First-principles data

When the (110) surface of InSb (F-43m) is measured, the ionisation energy is 4.77 eV (single crystal, (110) face, photoelectric threshold). Calculations on the (110) face of InSb (4.6 Å slab) with PBEsol yield an ionization energy of 4.81 eV.
With PBE0, we obtain for Ga6P3Sb2As (space group C2) a calculated band gap of 1.59 eV.
Calculations on the (100) face of SnPbSeTe (space group P4/nmm) (4.4 Å slab) with r²SCAN yield a surface energy of 0.18 J/m².
Calculations on SnBiSbTe4 (space group R3m) with PBE (remark: doubtful: it includes the strain energy of another functional's geometry) yield a formation energy of -0.21 eV per atom.
Experiment gives undoped BP (F-43m) a band gap of 2.1 eV. With PBE, we obtain for Si substituting for P in wurtzite BP (space group P63mc) (1 in 18) a calculated widest gap near the Fermi level of 0.886 eV and a calculated gap between filled and empty levels of 0.000 eV.
With PET-MAD-S 1.6 (machine-learned potential), we obtain for CaCdF4 (space group P4/mmm) a formation energy of -3.40 eV per atom.
With PBE, we obtain for the (111) face of alpha′-Ag3In (space group Pm-3m) (4.8 Å slab) (remark: doubtful: it includes the strain energy of another functional's geometry) a surface energy of 0.49 J/m².
With rVV10, we obtain for a two-dimensional (2D) nanosheet of ZrSnS2Se2 (space group P2/m) (N = 2 layers) a density of states within about 0.2 eV of the Fermi level of 0.171 states/eV per atom.
With PBE, we obtain for the (100) surface of Cd3F2Br4 (space group I4/mmm) (16.2 Å film) a mean distance to the nearest neighbour of 2.459 Å, a distance between the film's outermost nuclei of 16.39 Å and a shortest distance between two atoms of 2.107 Å.
With SevenNet-0 (machine-learned potential), we obtain for the (110) face of zircon-type ZrSiO4 (9.4 Å slab) a surface energy of 1.12 J/m².
With HSE06, we obtain for a neutral aluminum vacancy (site 4 of 4) in ordered In0.2Al0.8Sb (space group P1) (supercell size: 30 atoms) (remark: doubtful: the step to a band edge, which was taken from another method's bands, may not hold here) a calculated gap between filled and empty levels of 0.000 eV.
With r²SCAN, we obtain for Sn substituting for Na in NaH (space group Fm-3m) (1 in 16) (remark: doubtful) a change in volume per atom of 4.451 %.